Computed values

optB88-vdW predicts that Na5Cl3Br2 (space group Immm) has a volume of 24.2 Å³/atom.

r2SCAN gives ScInO3 (space group P6_3/mmc) (lattice fixed to that of ScGaO3) a mean electron mass of 0.41 m_e.